Computed values

According to DFT (PBEsol), MoZr3N4 (P-6m2, #187) (using the HfZr3N4 cell parameters) has an average nearest-neighbor distance of 2.250 angstrom and an average Mo-site bond length (6 nearest neighbors) of 2.217 angstrom.
At the DFT (PBEsol) level, AuGa2 (Fm-3m, #225) (+3% strain along [001], no Poisson relaxation) shows an average nearest-neighbor distance of 2.662 angstrom, a d_min(Ga–first shell) of 2.662 angstrom and a distance from gallium to the furthest atom in its first coordination sphere of 2.662 angstrom.
According to DFT (PBEsol), Zr2Ag (I4/mmm) (+1.5% biaxial strain in the (001) plane, other dimensions held) has an average nearest-neighbor distance of 3.015 angstrom, a d_min(Ag–first shell) of 3.015 angstrom and a distance from silver to the furthest atom in its first coordination sphere of 3.266 angstrom.
According to DFT (PBEsol), VNbCB (P3m1) (on the lattice of VNbCN) has an average nearest-neighbor distance of 2.076 angstrom and an average B-site bond length (7 nearest neighbors) of 2.193 angstrom.